Calculated properties

RPBE on rescaled r2SCAN geometries gives S trapped at a vacancy of Rh in RhAl in Pm-3m (S next to 8 Al and 5 Rh, including the vacancy's formation, S taken from H2S with release of H2, removed Rh referred to the pure element) (remark: not checked against measurements) a solution energy E<sub>sol</sub> excluding zero-point energy of 3.96 eV and an energy of solution corrected for zero-point vibrations using r2SCAN frequencies of 3.86 eV.
PBEsol on rescaled r2SCAN geometries predicts that the V_Co–C complex in TiCo in No. 221 (C with 2 Co and 4 Ti neighbors, incl. vacancy formation, μ_C from diamond, μ_Co from pure Co) (remark: not checked against measurements; run without spin, though r2SCAN and PBEsol would make the crystal ferromagnetic; a site further from the vacancy may bind it more) has a solution energy E<sub>sol</sub> excluding zero-point energy of 0.49 eV.
r2SCAN+rVV10 gives one NH3 molecule in amorphous-phase GeS<sub>2</sub> (lowest-energy solute site in one amorphous cell, centred 2.81 Å from the nearest atom of the solute-free host, minimum solute–host separation r(N–Ge) = 2.00 Å) (remark: not checked against measurements; a learned potential made the glass; bonds of the glass change) a solution energy (relative to the free gas, negative if bound) of -1.26 eV and a zero-point energy correction to the solution energy of 0.13 eV.
RPBE on r2SCAN geometries predicts that Sc incorporated on the Ir sublattice in IrO<sub>2</sub> in No. 136 (remark: not checked against measurements) has a Sc impurity formation energy, referenced to bulk Sc and bulk Ir of -6.65 eV.
r2SCAN+rVV10 on r2SCAN geometries predicts that an interstitial Ni atom in phosphosilicate glass with P/Si ratio 1/8 (net charge +2, Fermi energy at midgap, cell average over ground-state sites) (remark: not checked against measurements; the glass is a bond-switching model) has a dissolution energy relative to bulk Ni of 3.25 eV and a dissolution energy with respect to a free Ni atom of -1.59 eV.
optB86b-vdW on r2SCAN geometries gives Rh incorporated on the Si sublattice in ZrSi<sub>2</sub> in No. 63 (lowest-energy inequivalent site, rich limits bounded by the elemental phases or spontaneous vacancy formation, competing compounds not considered) (remark: not checked against measurements) a heat of solution of bulk rhodium at the Zr-rich limit of -1.36 eV and a heat of solution of bulk rhodium at the Si-rich limit of -0.35 eV.
DD-PBE0 on r2SCAN geometries predicts that tantalum interstitial in amorphous SiO<sub>2</sub> (net charge +3, Fermi energy at midgap, cell average over ground-state sites) (remark: not checked against measurements; a learned potential made the glass) has a dissolution energy with respect to a free Ta atom of -2.21 eV.
r2SCAN predicts that Li incorporated on the Al sublattice in Al<sub>2</sub>Au in No. 225 (element-rich limits at μ<sub>i</sub> = μ<sub>i</sub>(pure element) or where a vacancy formation energy reaches zero, other compounds neglected) (remark: not checked against measurements) has a heat of solution of bulk lithium at the Au-rich limit of -0.48 eV and a heat of solution of bulk lithium at the Al-rich limit of 0.24 eV.